We ran r²SCAN on an O atom (of a hydroxyl; neighbours Ga at 1.87 Å (which has 4 O), In at 2.21 Å (6 O); H at 0.991 Å; 0.99 Å from the defect) at interstitial H (charge +1; as a hydroxyl; nearest metals Ga at 2.4 Å, Ga at 2.5 Å, In at 2.5 Å, In at 2.6 Å and Zn at 3.3 Å) in amorphous InGaZnO4 (remark: such values missed their lab check; a learned potential made the glass) and found that its ¹⁷O quadrupole coupling C_Q (eQV_zz/h) is 6.74 MHz and its asymmetry η_Q of the quadrupole coupling tensor is 0.65.